{"compound": "dissociation of adsorbed H2 into 2 adsorbed H on Rh(211) precovered with 2.2 hexafluoroacetylacetonate per nm²", "system": "1.78 nm² cell, hfac: hexafluoroacetylacetonate", "method": "rev-vdW-DF2", "remark": "the search may have missed a lower arrangement of the layer", "r‡(H–H), breaking bond [angstrom]": 1.08, "imaginary frequency of the transition state (magnitude, rigid slab) [cm⁻¹]": 545, "q_Bader(ads) at the TS [e]": 0.02, "zero-point vibrational energy correction to the forward reaction barrier [eV]": -0.07}
{"compound": "R3m-phase InGaZnO4 doped on the In site at Y/(Y + In) = 11.1 at.% (1.4×10²¹ Y atoms/cm³)", "system": "host crystal with unmixed Ga and Zn layers at its undoped r2SCAN lattice constants, regularly spaced neutral dopants, without spin-orbit effects", "method": "DFT-r2SCAN", "remark": "not checked against measurements", "conduction band velocity normalized to the undoped band's at the level one electron per dopant would reach (corrected for the dopant array's band folding)": 1, "spectral weight of the unfolded conduction band at the level corresponding to one electron per dopant [%]": 96, "Y character of the conduction band at the Fermi level corresponding to one electron per dopant [%]": 0.7, "host CB weight on the substitution site before doping (at EF for one electron per dopant) [%]": 3.0}
{"compound": "Ge DB backed by three Ge atoms near the Ge(001)/HfO2 interface", "system": "0.6 Å into the Ge from interface 1, the upper (001) face of Ge against HfO2, total charge 0, reaction: Ge-H → H in one of that atom's back bonds", "method": "DFT-HSE06", "remark": "one path at one site in one model; the bonds that change differ from those named; not checked against measurements", "energy of the transition state relative to the neutral passivated site alone [eV]": 0.50, "energy of the final state relative to the neutral passivated site alone [eV]": 0.36}
{"compound": "bare Cu(111) surface", "system": "surface Cu atom (bonded to 9 Cu, and to N of the adsorbate; 0.2 Å above the adsorbate-free surface's top heavy atom) beside intact adsorbed (3-dimethylaminopropyl)dimethylindium, at a coverage of 1.14/nm²", "method": "RPBE ΔSCF on r2SCAN+rVV10 geometries", "remark": "its lab check passed, but had no case like this; partly dissociated, with a bond stretched by over 18%; at best metastable, as a reacted form is lower", "binding energy of the Cu 2p3/2 photoemission line (zero at the Fermi level, calibrated using one measured line) [eV]": 932.42, "Cu 2p3/2 chemical shift referenced to the substrate's own Cu 2p3/2 line [eV]": -0.39}
{"compound": "alpha-quartz GeO2", "space_group": "P3121", "system": "B incorporated on the Ge sublattice (B_Ge), spin state with total moment 1 μB for defect charge 0 and 0 μB for defect charge -1", "method": "DFT-HSE06", "remark": "one vibration describes it poorly; such values missed their lab check", "Huang–Rhys factor on the q = 0 potential energy surface, starting from the q = -1 structure": 39, "effective phonon energy at charge 0, 0/-1 configuration coordinate [meV]": 21, "Huang–Rhys factor on the q = -1 potential energy surface, starting from the q = 0 structure": 40, "effective phonon energy at charge -1, 0/-1 configuration coordinate [meV]": 54, "photoluminescence linewidth at 0 K for recombination of a conduction-band electron with the defect in charge state 0 [eV]": 0.46}
{"compound": "Ge(100)-(2×1), with one Cl on each dimer atom", "system": "one impact of a neutral 25 eV Ar atom, incident along the normal, on a line that passes 0.71 Å from Ge 2.6 Å below the top and 1.29 Å from Ge 4.0 Å below the top, slab at 0 K, at the moment of the greatest force on the projectile", "method": "RPBE on r2SCAN geometries", "remark": "not checked against measurements; one trajectory, not a mean", "potential energy U, with U = 0 for the slab at rest and the projectile infinitely far away [eV]": 18.32}
{"compound": "α-Al2O3", "system": "Tc incorporated on the Al sublattice (Tc_Al), spin state with total moment 3 μB for defect charge +1 and 2 μB for defect charge 0", "method": "HISS", "remark": "this method missed its lab check", "(+1/0) charge transition level above the VBM [eV]": 4.43, "donor ionization energy (+1/0) [eV]": 5.02}
{"compound": "amorphous InZnO_x (In/Zn = 1/2)", "system": "Zn atom (bonded to 4 O; to 5 O without the defect; 3.02 Å from the defect) at interstitial H (charge -1; as a hydroxyl; nearest metals Zn at 2.4 Å, Zn at 2.5 Å, In at 2.9 Å, Zn at 3.0 Å and In at 3.1 Å)", "method": "DFT-r2SCAN", "remark": "not checked against measurements; a learned potential made the glass; it may ionize in a larger cell; metals trap two of the electrons, and in HSE06 such forms are almost never as stable as charge +1; includes a lasting rearrangement of the glass; without the cell's charged background, about 0.2 eV higher per unit of positive charge; with the core hole its sign may differ", "initial-state Zn 1s core-level shift (CLS) from the mean Zn binding energy in the defect-free film [eV]": 0.22, "initial-state zinc 1s core-electron binding energy minus that of the same atom without the defect [eV]": 0.05}
{"compound": "second transition state in the aqueous cleavage of the Si-N bond of Si(NH2)2(OH)-NH2 (a silicon nitride cluster model) by H3PO4 with H3O⁺", "system": "3 further explicit waters, etchant at 1 mol/L, its parts already together, associative path; at this point: H transfer", "method": "B3LYP-D4/C-PCM", "silicon–nitrogen separation along the bond to the leaving group [angstrom]": 1.936, "modulus of the imaginary frequency ωi [cm⁻¹]": 876}
{"compound": "isolated Ag adatom at the A-type step (square microfacet) of Re(0001)", "method": "DFT-PBEsol", "remark": "the same calculation in r2SCAN+rVV10 missed its lab check on metal adatoms", "ΔE_ads at the bottom of the step, from the free atom (negative for exothermic adsorption) [eV]": -3.538}
{"compound": "hexagonal La2O3(0001), originally bare, with an adsorbed HCl density of 0.8 nm⁻²", "system": "surface unit cell of 1.20 nm²", "method": "r2SCAN+rVV10", "⟨q_Bader⟩ before modification, surface O sites taking up 1 added H [e]": -1.38, "mean net atomic charge (Bader) after modification, surface O with 1 added H neighbors [e]": -1.34, "mean d(O–La) of intact back bonds, pre-modification, surface O receiving 1 added H [angstrom]": 2.347, "mean bond distance from surface O carrying 1 added H to its back-bonded La neighbours, intact bonds, after modification [angstrom]": 2.542}
{"compound": "reaction Ru(CO)5* → Ru(CO)4* + CO* on Al-terminated RuAl(100) whose surface already holds 6.2 CO per nm²", "system": "1.61 nm² surface supercell", "method": "harmonic transition-state theory on r2SCAN+rVV10//rev-vdW-DF2", "remark": "the same calculation in rev-vdW-DF2 missed its lab check on clean surfaces' barriers; may be too fast, as any rise to the separated fragments isn't counted", "decadic logarithm of the forward rate coefficient in s⁻¹ at 200 °C": 9.4, "decadic logarithm of the forward rate coefficient in s⁻¹ at 300 °C": 10.4, "decadic logarithm of the forward rate coefficient in s⁻¹ at 400 °C": 11.0}
{"compound": "MgO", "system": "B–Na complex (B_Mg–Na_Mg), +1 charge state, S = 1/2, symmetry close to C1", "method": "r2SCAN on HSE06 geometries", "total spin population on the B atoms [electrons]": 0.00, "total spin population on the Mg atoms [electrons]": -0.01, "total spin population on the Na atoms [electrons]": 0.00, "total spin population on the O atoms [electrons]": 1.01}
{"compound": "rhombohedral BaTiO3", "system": "Mg incorporated on the Ba sublattice (Mg_Ba), chemical potentials referenced to the elemental phases", "method": "DFT-HSE06", "remark": "not checked against measurements", "energy of defect formation with the Fermi level at the gap centre [eV]": 2.50, "favoured charge state with the Fermi energy at the middle of the band gap [e]": 0.00, "formation energy in the +2 charge state with the Fermi level at the valence band maximum [eV]": 0.49, "formation energy in the 0 charge state with the Fermi level at the valence band maximum [eV]": 2.50}
{"compound": "Co(tmeda)Cl2* + SiH3* -> Co(tmeda)Cl* + SiH3Cl* on the Co/Si-terminated (110) surface of CoSi2", "system": "tmeda: tetramethylethylenediamine", "method": "optB88-vdW//rev-vdW-DF2", "remark": "this method puts whole depositions too far uphill", "ΔrE for separately adsorbed species [eV]": 0.21}
{"compound": "amorphous InZnO_x (In/Zn = 2/1)", "system": "O atom (bonded to 2 In and 1 Zn; 3.56 Å from the defect) at interstitial H (charge +1; as a hydroxyl; nearest metals In at 2.5 Å, In at 2.6 Å, Zn at 2.7 Å, In at 2.8 Å and Zn at 2.9 Å)", "method": "DFT-r2SCAN", "remark": "such values missed their lab check; a learned potential made the glass", "¹⁷O QCC (C_Q) [MHz]": 3.64, "quadrupolar asymmetry": 0.48}
{"compound": "SiC", "space_group": "P63mc", "system": "Nb substituting for Si at an a-type threading edge dislocation (TED), 4H form, slip vector 1/3⟨11-20⟩ on (1-100), line sense along [0001], best core structure found by energy, defect repeat distance along the line 10.1 Å", "method": "DFT-r2SCAN", "remark": "this method missed its lab check in Si; may not be converged with the cell's size; a better reconstructed core would probably bind less", "binding energy to the dislocation (positive = attractive) for a mid-gap Fermi level, charge state 0 at the core and +1 in the bulk [eV]": 3.78, "Eb to the dislocation (q = +1, Eb > 0 attractive) [eV]": 3.30, "Eb to the dislocation (q = 0, Eb > 0 attractive) [eV]": 4.25, "Eb to the dislocation (q = -1, Eb > 0 attractive) [eV]": 5.30}
{"compound": "protolytic elimination of HBr from MoBr4 + H2O2 to form Mo(OOH)Br3 in the gas phase", "method": "PW6B95-D3(BJ)//ωB97X-D3(BJ)", "remark": "the same calculation in ωB97M-V missed its lab check on activation energies", "298 K activation enthalpy for the triplet channel measured from the separated-reactant asymptote [kJ/mol]": 16.0}
{"compound": "interstitial Rh in amorphous Hf2Si2O5N2", "system": "charge q = 0, average of all cells", "method": "r2SCAN+rVV10 on r2SCAN geometries", "remark": "not checked against measurements; a learned potential made the glass", "Em (10 Å, from lowest-energy site) [eV]": 1.92}
{"compound": "h-BN", "system": "O–H complex (O_N–H_i), at the measured lattice, charge +1, spin 1/2, about Cs symmetry, nucleus: B with 3 N at 1.43 to 1.45 Å, 2.97 Å from the atom with the most spin, mean of 2 alike", "method": "r2SCAN on HSE06 geometries", "remark": "in a test radical the isotropic part was over 25% off the all-electron value", "¹¹B isotropic HFCC [MHz]": -4.30, "dipolar hyperfine coupling T of ¹¹B (A∥ = a_iso + 2T) [MHz]": -0.86}
{"compound": "gaseous IrH2Cl", "system": "name: chlorodihydridoiridium", "method": "G0W0@ωB97X-D3(BJ)//ωB97X-D3(BJ)", "remark": "not checked against measurements", "negative of the energy of occupied level 1 relative to vacuum, counted from the highest, degenerate levels grouped [eV]": 9.3, "negative of the energy of occupied level 2 relative to vacuum, counted from the highest, degenerate levels grouped [eV]": 9.9, "negative of the energy of occupied level 3 relative to vacuum, counted from the highest, degenerate levels grouped [eV]": 12.3, "negative of the energy of occupied level 4 relative to vacuum, counted from the highest, degenerate levels grouped [eV]": 13.4, "negative of the energy of occupied level 5 relative to vacuum, counted from the highest, degenerate levels grouped [eV]": 13.5, "negative of the energy of occupied level 6 relative to vacuum, counted from the highest, degenerate levels grouped [eV]": 13.6}
{"compound": "a-InGaZnO (In:Ga:Zn = 2:3:1)", "system": "In atom (neighbours O at 2.13, 2.14, 2.16, 2.19, 2.19 and 2.62 Å; nearest metal Ga at 3.04 Å; 1.94 Å from the defect) at an O vacancy (charge +2; the missing O was bonded to 1 In and 2 Ga; nearest metals In at 1.9 Å, Ga at 2.5 Å, Ga at 2.6 Å, Ga at 3.0 Å and Ga at 3.3 Å)", "method": "DFT-r2SCAN", "remark": "not checked against measurements; a learned potential made the glass; without the cell's charged background, about 0.2 eV higher per unit of positive charge; with the core hole its sign may differ", "initial-state In 1s core-level shift (CLS) from the mean In binding energy in the defect-free film [eV]": 0.52, "initial-state indium 1s core-electron binding energy minus that of the same atom without the defect [eV]": 0.34}
{"compound": "ordered Hf0.5Zr0.5O2", "space_group": "Pc", "system": "Ga–Ta complex (Ga_Hf–Ta_Hf), polar orthorhombic phase, Hf and Zr in alternate (001) planes, charge -2, atom: Ta with 7 O at 1.90 to 2.17 Å, part of the defect", "method": "DFT-r2SCAN", "ground-state Bader charge of Ta [e]": 2.88}
{"compound": "alpha-cristobalite SiO2 (101) surface carrying 4.9 × 10¹⁴ single silanols/cm²", "system": "band of the bend of OH bonded to Si (mixed with the Si-O stretch of OH bonded to Si; one mode per cell) at the reacting site after the step O-H* + Ir(MeCp)(chd) → O-Ir(chd)* + MeCpH (chd = 1,3-cyclohexadiene), 1.6 nm² supercell", "method": "DFT-PBEsol", "remark": "not checked against measurements; the product may have lower forms; rough, from few k-points", "integrated IR absorption intensity per cell, summed over both in-plane polarisations [km/mol]": 5.0}